Computed values

Within DFT (r2SCAN), YTiTaIr2 (I-4m2) is found to have a bulk modulus of 171 GPa.

Within DFT (r2SCAN), triclinic Zn4Al3 (P-1) is found to have an elastic constant (C45) of -2.0 GPa, an elastic constant (C46) of -0.6 GPa and an elastic constant (C56) of 0.1 GPa.

trigonal ordered K1.5Li0.5CrO4 (P-3m1) was studied in DFT (r2SCAN), where its energy above hull equals 7 meV/atom, its cohesive energy equals 4.56 eV/atom and its density equals 2.88 g/cm³.

hexagonal HfTi3Al3 (P63/m) was studied in DFT (r2SCAN), where its plasma frequency equals 1.97 eV, its rms Fermi velocity equals 2.23 ×10⁵ m/s, its resistivity times mean free path equals 30.1 ×10⁻¹⁶ Ω m², its lowest plasma frequency equals 1.68 eV, its highest plasma frequency equals 2.44 eV and its resistivity times mean free path along best axis equals 19.7 ×10⁻¹⁶ Ω m².

Within r²SCAN+rVV10 shifted to the HSE06 gap, Ag2PbF6 (P-1) is found to have a theoretical onset above band gap of 0.11 eV, an onset of direct absorption at 10 per μm of 2.47 eV, a direct absorption at 589 nm of 0.00 per μm and an efficiency of an ideal solar cell 0.5 μm thick by direct absorption of 12.8 %.

Within DFT (r2SCAN), hexagonal ScCo2 (P63/mmc) is found to have a nearest neighbours (Co–Co) of 2.41 Å and a nearest neighbours (Sc–Co) of 2.85 Å.

Within hybrid DFT (HSE06), Ba2(OH)2BrCl (P3m1) is found to have a theoretical band gap of 5.88 eV.

hexagonal MoGa5 (P6322) was studied in DFT (r2SCAN), where its resistivity times mean free path along worst axis equals 41.9 ×10⁻¹⁶ Ω m².